{"formula": "BiSbI₂", "sg": "C2/m", "xc": "r2SCAN+rVV10", "theoretical E_g [eV]": 0.99}
{"formula": "CaScNb₂N₄", "sg": "P3̄m1", "xc": "r2SCAN meta-GGA", "theoretical E_g [eV]": 0.00}
{"formula": "LiGeBr3", "sg": "Pnma", "xc": "DD-r2SCANH with spin-orbit coupling", "theoretical E_g [eV]": 4.75}
{"formula": "NaGeP", "sg": "P6₃mc", "xc": "HSE06 hybrid DFT", "theoretical E_g [eV]": 1.10}
{"formula": "RbLuF₄", "sg": "P4/mbm", "xc": "r2SCAN meta-GGA", "theoretical E_g [eV]": 5.75}
{"formula": "cubic perovskite cesium strontium fluoride", "xc": "HSE06 hybrid DFT", "theoretical E_g [eV]": 8.39}
{"formula": "Ga(NH3)H3", "sg": "P21/m", "xc": "HSE06+D3", "theoretical E_g [eV]": 5.83}
{"formula": "strontium orthoborate", "sg": "R3̄c", "xc": "r2SCAN+rVV10", "theoretical E_g [eV]": 5.20}
{"formula": "Na₂ZrTeO₆", "sg": "R3̄", "xc": "HSE06 hybrid DFT", "theoretical E_g [eV]": 4.62}
{"formula": "TiO(SO4)", "sg": "Cc", "xc": "r2SCAN+D4", "theoretical E_g [eV]": 3.43}
{"formula": "TlPdPS₄", "sg": "P4₂/mcm", "xc": "HSE06 hybrid DFT", "theoretical E_g [eV]": 2.37}
{"formula": "scheelite-type silver perrhenate", "xc": "G0W0 with spin-orbit coupling", "theoretical E_g [eV]": 4.03}
{"formula": "zinc silicon phosphide", "sg": "Pna2₁", "xc": "an optimally tuned hybrid with spin-orbit coupling", "theoretical E_g [eV]": 2.32, "experiment": "ZnSiP2 (chalcopyrite, I-42d): band gap 2.07 eV (pseudodirect)"}
{"formula": "BaSrNBr", "sg": "R3̄m", "xc": "HSE06 hybrid DFT", "theoretical E_g [eV]": 2.38}
{"formula": "Li2SnF6", "sg": "P-31m", "xc": "HSE06 hybrid DFT", "theoretical E_g [eV]": 7.87}
{"formula": "WMoTe4", "sg": "Pmma", "xc": "HSE06 hybrid DFT", "theoretical E_g [eV]": 1.26}